First-principles data

## Al4GaInP2As4 [Pmm2, orthorhombic], (1,1) superlattice
GGA-PBE results
average nearest-neighbor distance around In (CN = 4): 2.600 Å

## In3Ga3P5As [Cm], 1 + 1 superlattice
GGA-PBEsol results
average nearest-neighbor distance around In (CN = 4): 2.519 Å
average nearest-neighbor distance around Ga (CN = 4): 2.417 Å

## Ga$_{2}$AlInSb$_{4}$ (gallium aluminum indium antimonide) [Pmm2], 3:3 superlattice
GGA-PBE results
average nearest-neighbor distance around In (CN = 4): 2.835 Å

## In$_{2}$Al$_{2}$As$_{3}$Sb [C2]
GGA-PBEsol results
average nearest-neighbor distance around In (CN = 4): 2.681 Å